r2SCAN shifted to the HSE06 gap run on monoclinic Ag3SbCl2F6 in C2/m, #12 finished: long-wavelength refractive index = 1.70, optical permittivity ε_opt = 2.88, RI at 589 nm = 1.73, long-wavelength Δn = 0.088, refractive-index anisotropy at 589 nm = 0.097, νd = 30
r2SCAN shifted to the HSE06 gap run on monoclinic RbH5 in C2/m, #12 finished: long-wavelength refractive index = 1.67, optical permittivity ε_opt = 2.80, RI at 589 nm = 1.74, long-wavelength Δn = 0.308, refractive-index anisotropy at 589 nm = 0.370, νd = 12
r2SCAN+rVV10 shifted to the HSE06 gap run on triclinic C13H17NO3 in P-1, #2 finished: long-wavelength refractive index = 1.73, optical permittivity ε_opt = 3.01, RI at 589 nm = 1.79, long-wavelength Δn = 0.363, refractive-index anisotropy at 589 nm = 0.444, νd = 18
r2SCAN+rVV10 shifted to the HSE06 gap run on Np(HF2)F4 in C2/m finished: long-wavelength refractive index = 1.58, optical permittivity ε_opt = 2.49, RI at 589 nm = 1.59, long-wavelength Δn = 0.112, refractive-index anisotropy at 589 nm = 0.118, νd = 54
r2SCAN shifted to the HSE06 gap run on monoclinic UCa4N4 in C2/m, #12 finished: long-wavelength refractive index = 2.55, optical permittivity ε_opt = 6.48, RI at 589 nm = 2.64, long-wavelength Δn = 0.219, refractive-index anisotropy at 589 nm = 0.376, photon energy hν at the 1 per micron onset of direct absorption = 1.30 eV
r2SCAN shifted to the HSE06 gap run on monoclinic GdSeO4Cl in C2/m, #12 finished: long-wavelength refractive index = 1.80, optical permittivity ε_opt = 3.25, RI at 589 nm = 1.83, long-wavelength Δn = 0.115, refractive-index anisotropy at 589 nm = 0.125, νd = 43
r2SCAN+rVV10 shifted to the HSE06 gap run on triclinic C18H20N8O2Pt in P-1, #2 finished: long-wavelength refractive index = 1.77, optical permittivity ε_opt = 3.13, RI at 589 nm = 1.81, long-wavelength Δn = 0.260, refractive-index anisotropy at 589 nm = 0.290, νd = 26
r2SCAN shifted to the HSE06 gap run on orthorhombic GaLi3Rb2S4 in Ibam, #72 finished: long-wavelength refractive index = 1.96, optical permittivity ε_opt = 3.86, RI at 589 nm = 2.02, long-wavelength Δn = 0.022, refractive-index anisotropy at 589 nm = 0.024, νd = 23
r2SCAN shifted to the HSE06 gap run on trigonal NdPrO2S in P3m1, #156 finished: long-wavelength refractive index = 2.18, optical permittivity ε_opt = 4.76, RI at 589 nm = 2.24, long-wavelength Δn = 0.002, refractive-index anisotropy at 589 nm = 0.001, νd = 27
r2SCAN+U+rVV10 shifted to the HSE06 gap run on rhombohedral VSnLi2Br6 in R3, #146 finished: long-wavelength refractive index = 2.07, optical permittivity ε_opt = 4.28, RI at 589 nm = 2.15, long-wavelength Δn = 0.004, refractive-index anisotropy at 589 nm = 0.002, νd = 17
r2SCAN+rVV10 shifted to the HSE06 gap run on triclinic C7H7N5O3 in P-1, #2 finished: long-wavelength refractive index = 1.83, optical permittivity ε_opt = 3.34, RI at 589 nm = 1.87, long-wavelength Δn = 0.395, refractive-index anisotropy at 589 nm = 0.450, νd = 23
r2SCAN shifted to the HSE06 gap run on monoclinic Ga2InYS6 in C2/c, #15 finished: long-wavelength refractive index = 2.45, optical permittivity ε_opt = 5.99, RI at 589 nm = 2.62, long-wavelength Δn = 0.053, refractive-index anisotropy at 589 nm = 0.076, photon energy hν at the 1 per micron onset of direct absorption = 2.55 eV
r2SCAN+U+rVV10 shifted to the HSE06 gap run on triclinic V6MgO5F19 in P1, #1 finished: long-wavelength refractive index = 1.82, optical permittivity ε_opt = 3.33, RI at 589 nm = 1.91, long-wavelength Δn = 0.146, refractive-index anisotropy at 589 nm = 0.201, photon energy hν at the 1 per micron onset of direct absorption = 2.41 eV
r2SCAN+rVV10 shifted to the HSE06 gap run on orthorhombic C10H18N4O3 in Cmcm, #63 finished: long-wavelength refractive index = 1.73, optical permittivity ε_opt = 3.00, RI at 589 nm = 1.78, long-wavelength Δn = 0.324, refractive-index anisotropy at 589 nm = 0.373, νd = 22
r2SCAN shifted to the HSE06 gap run on trigonal AlPdLiF6 in P-31c, #163 finished: long-wavelength refractive index = 1.53, optical permittivity ε_opt = 2.33, RI at 589 nm = 1.54, long-wavelength Δn = 0.009, refractive-index anisotropy at 589 nm = 0.013, νd = 41
r2SCAN+U shifted to the HSE06 gap run on triclinic indium manganite in P-1, #2 finished: long-wavelength refractive index = 2.12, optical permittivity ε_opt = 4.50, RI at 589 nm = 2.20, long-wavelength Δn = 0.239, refractive-index anisotropy at 589 nm = 0.272, νd = 19
r2SCAN+U shifted to the HSE06 gap run on orthorhombic Mo2CaO4 in Pmmn, #59 finished: long-wavelength refractive index = 2.23, optical permittivity ε_opt = 4.98, RI at 589 nm = 2.35, long-wavelength Δn = 0.174, refractive-index anisotropy at 589 nm = 0.237, νd = 12
r2SCAN shifted to the HSE06 gap run on orthorhombic magnesium orthotitanate in Pbam, #55 finished: long-wavelength refractive index = 1.98, optical permittivity ε_opt = 3.90, RI at 589 nm = 2.03, long-wavelength Δn = 0.122, refractive-index anisotropy at 589 nm = 0.139, νd = 28 [expt.: Mg2TiO4 (cubic, Fd-3m): refractive index = 1.959 (at 589 nm)]
r2SCAN+U shifted to the HSE06 gap run on orthorhombic ferric phosphate in Pna21, #33 finished: long-wavelength refractive index = 1.63, optical permittivity ε_opt = 2.67, RI at 589 nm = 1.67, long-wavelength Δn = 0.010, refractive-index anisotropy at 589 nm = 0.011, νd = 23 [expt.: FePO4 (phase not stated): refractive index = 1.77 (at 589 nm, greatest principal value)]
r2SCAN shifted to the HSE06 gap run on Cs2CeCu3F12 in R-3m finished: long-wavelength refractive index = 1.57, optical permittivity ε_opt = 2.46, RI at 589 nm = 1.60, long-wavelength Δn = 0.045, refractive-index anisotropy at 589 nm = 0.035, νd = 18
r2SCAN shifted to the HSE06 gap run on tetragonal InAuZn2S4 in I-42m, #121 finished: long-wavelength refractive index = 2.54, optical permittivity ε_opt = 6.45, RI at 589 nm = 2.76, long-wavelength Δn = 0.012, refractive-index anisotropy at 589 nm = 0.107, photon energy hν at the 1 per micron onset of direct absorption = 1.63 eV
r2SCAN+U shifted to the HSE06 gap run on LTT NiNd2O4 finished: long-wavelength refractive index = 2.12, optical permittivity ε_opt = 4.48, RI at 589 nm = 2.16, long-wavelength Δn = 0.067, refractive-index anisotropy at 589 nm = 0.069, νd = 33
r2SCAN shifted to the HSE06 gap run on monoclinic BaP4O11 in P21/c, #14 finished: long-wavelength refractive index = 1.48, optical permittivity ε_opt = 2.19, RI at 589 nm = 1.49, long-wavelength Δn = 0.034, refractive-index anisotropy at 589 nm = 0.035, νd = 77
r2SCAN shifted to the HSE06 gap run on LaMoB4 in Pbam finished: long-wavelength refractive index = 5.27, optical permittivity ε_opt = 27.7, RI at 589 nm = 4.08, long-wavelength Δn = 0.345, refractive-index anisotropy at 589 nm = 0.550, photon energy hν at the 1 per micron onset of direct absorption = 0.58 eV